{"formula": "ScInN2", "sg": "P4/mmm", "xc": "rSCAN", "remark": "doubtful", "effective mass of electrons [m₀]": 0.21}
{"formula": "Sn3S2Se4", "sg": "Cm", "case": "nanosheet, 2 monolayers", "xc": "DFT-PBEsol", "remark": "doubtful", "effective mass of electrons [m₀]": 0.32}
{"formula": "Na3AgGe2S6", "sg": "P1", "xc": "rSCAN", "effective mass of electrons [m₀]": 0.37}
{"formula": "BaSrAg4O4", "sg": "I-4m2", "xc": "DFT-PBE", "effective mass of electrons [m₀]": 0.65}
{"formula": "Ta2NbVO10", "sg": "Pm", "xc": "revPBE", "remark": "doubtful", "effective mass of electrons [m₀]": 1.73}
{"formula": "diopside (calcium magnesium disilicate)", "sg": "C2/c", "xc": "PW91", "effective mass of electrons [m₀]": 0.45}
{"formula": "Cs3TlSn2Cl12", "sg": "P-4m2", "xc": "r2SCAN+rVV10", "effective mass of electrons [m₀]": 0.51}
{"formula": "Mo2SeSTe2", "case": "nanosheet", "xc": "DFT-PBEsol", "effective mass of electrons [m₀]": 0.74}
{"formula": "Cd2SeS", "sg": "P-4m2", "xc": "DFT-PBEsol", "effective mass of electrons [m₀]": 0.07}
{"formula": "MoTeSe", "case": "nanosheet", "xc": "DFT-PBEsol", "effective mass of electrons [m₀]": 0.60}
{"formula": "Ge2SSe", "sg": "Pmc2_1", "xc": "rVV10", "remark": "doubtful", "effective mass of electrons [m₀]": 0.32}
{"formula": "Hf2SnS3Se3", "sg": "Cm", "case": "nanosheet, 2 monolayers", "xc": "DFT-PBE", "effective mass of electrons [m₀]": 0.37}
{"formula": "InGaAl2Sb4", "sg": "I-42m", "xc": "DFT-PBE", "effective mass of electrons [m₀]": 0.03}
{"formula": "LuGaO3", "sg": "R3c", "xc": "DFT (r2SCAN)", "effective mass of electrons [m₀]": 0.39}
{"formula": "BN", "sg": "Fmm2", "case": "sheet, 3 layers", "xc": "non-SCC DFTB+LJ (tight binding)", "effective mass of electrons [m₀]": 0.52}
{"formula": "Ba4Hf3ZrS12", "sg": "P-1", "xc": "rev-vdW-DF2", "effective mass of electrons [m₀]": 0.28}